DFT (r2SCAN) gives an O atom (bonded to 1 In and 2 Ga; 3.56 Å from the defect) at interstitial H (charge -1; as a hydroxyl; nearest metals Ga at 2.4 Å, In at 2.6 Å, Ga at 2.7 Å, Ga at 2.9 Å and Zn at 3.1 Å) in a-InGaZnO4 cooled at a rate of 3 × 10¹² K/s (remark: not checked against measurements; a learned potential made the glass; metals trap two of the electrons, and in HSE06 such forms are almost never as stable as charge +1; without the cell's charged background, about 0.2 eV higher per unit of positive charge; with the core hole its sign may differ) an initial-state O 1s core-level binding energy shift relative to the O average in the defect-free film of 0.41 eV and an initial-state ΔBE(O 1s) vs. the same atom without the defect of 0.03 eV.